DFT results

Task: estimate the r²SCAN-D4//ωB97X-D3(BJ) result for the electron-attachment-induced fragmentation of an isolated Ir(O2CH)2 molecule into isomerized Ir(O2CH)⁻ and O2CH (remark: not checked against measurements; a ground state's spin is unsure).
Answer: thermochemical threshold at 0 K 2.85 eV